Computed values

Formula & System & Method & Remark & Core-level C 1s binding-energy shift (relative to C bonded to 3 H and S in gaseous MeSO3H) [eV] \\
\hline
α-cristobalite SiO2(101) with 4.9 single silanols per nm² & C atom (in CH3O3S; bonded to 3 H and S) of the adsorbed product of the step OH* + MeSO3H → O3SMe* + H2O, coverage 0.61 per nm² & PBEsol ΔSCF on r²SCAN+rVV10 geometries & not checked against measurements; the product may have lower forms & -0.38 \\